Calculated properties

Task: estimate the HSE06 result for the ZnIn2GeN4 (100) surface (I-42m) (9.5 Å thick film).
Answer: conduction band minimum below the vacuum level 5.97 eV

Q: What does PBEsol give for the MgH2OCl2 (100) surface (Pnma) (8.8 Å thick film)?
A: The specific surface energy is 0.24 J m⁻².

Q: What does HSE06 give for the V(In)[0] defect (13-fold site) in Ag4CuIn (Cm) (36-site supercell)?
A: The density of states N(E) averaged over approximately EF ± 0.4 eV is 0.238 states/eV per atom.

Q: What does HSE06 give for the (11-20) surface of La3P2S (P-3m1) (10.5 Å film)?
A: The density of states N(E) averaged over approximately EF ± 0.2 eV is 0.189 states/eV per atom.

Task: estimate the vdW-DF-cx result for WTe2 (tungsten telluride) (P-6m2).
Answer: V/N 25.7 Å³/atom

Task: estimate the PBEsol result for the Sc(Zn)[0] defect in Sc2NbZn (P4/mmm) (32-atom supercell, elemental reference states).
Answer: formation enthalpy 1.80 eV

Task: estimate the HSE06 result for LuAg4 (C2/m).
Answer: density of states N(E) averaged over approximately EF ± 0.4 eV 0.255 states/eV per atom

Task: estimate the PBEsol result for the In(Ir)[0] defect in SrIr2In9 (P6/mmm) (36-site supercell).
Answer: density of states N(E) averaged over approximately EF ± 0.4 eV 0.356 states/eV per atom